Task: estimate the ωB97M-V/SMD//B3LYP-D4 with no outer waters result for [Pt(C2H4NO2)2] in aqueous solution (square planar, singlet, ligand bound by 2 amine N and 2 carboxyl O; ligand, in any protonation state: glycinate).
Answer: ligand carboxyl O–Pt Wiberg bond order 0.36 and Wiberg index of the platinum–amine nitrogen bond 0.45